(NH$_{4}$)$_{2}$MoCl$_{6}$ in No. 12 / r2SCAN+U+rVV10 / electron effective mass m* 1.60 m_e
CsTl$_{2}$Br$_{2}$Cl in No. 139 / r2SCAN+rVV10 / electron effective mass m* 0.55 m_e
ordered Cs$_{0.5}$Li$_{0.5}$PmS$_{2}$ in No. 63 / r2SCAN+rVV10 / electron effective mass m* 0.58 m_e
Ga$_{2}$Po$_{5}$ in No. 87 / r2SCAN+rVV10 / electron effective mass m* 0.15 m_e
HgReO$_{4}$Cl in No. 12 / r2SCAN+rVV10 / electron effective mass m* 2.80 m_e
K$_{4}$ScNp$_{3}$S$_{8}$ in No. 166 / r2SCAN+rVV10 / electron effective mass m* 0.55 m_e
Hg$_{2}$Ni$_{2}$SF$_{6}$ in No. 227 / r2SCAN+U / electron effective mass m* 0.45 m_e
TlNi$_{3}$O$_{6}$ in No. 12 / r2SCAN+U / electron effective mass m* 1.60 m_e
TaMnCoGa in No. 216 / r2SCAN / electron effective mass m* 1.70 m_e
BaScTe$_{3}$ in No. 12 / r2SCAN+rVV10 / electron effective mass m* 0.67 m_e
NaTl$_{2}$TiCl$_{6}$ in No. 2 / r2SCAN+U+rVV10 / electron effective mass m* 6.70 m_e
C$_{14}$H$_{15}$FO$_{3}$S in No. 2 / r2SCAN+rVV10 / electron effective mass m* 22.00 m_e
BaCdO$_{2}$ in No. 62 / r2SCAN / electron effective mass m* 0.34 m_e
NaCeTi$_{2}$O$_{6}$ in No. 31 / r2SCAN+U / electron effective mass m* 1.10 m_e
Tl$_{2}$ZrSeS$_{2}$ in No. 11 / r2SCAN+rVV10 / electron effective mass m* 1.10 m_e
CaHf(AsO4)2 in C2/m / r2SCAN / electron effective mass m* 0.86 m_e